Computed values

LAK on r2SCAN geometries run on a-InGaZnO (In:Ga:Zn = 1:1:4), Ga atom (bonded to 4 O; 3.93 Å from the defect) at an O vacancy (charge 0; the missing O was bonded to 1 In, 1 Ga and 1 Zn; nearest metals In at 1.1 Å, Zn at 1.8 Å, Ga at 2.9 Å, Zn at 3.1 Å and Zn at 3.3 Å) (remark: such values missed their lab check; a learned potential made the glass) finished: quadrupole coupling C_Q of ⁷¹Ga = -15.0 MHz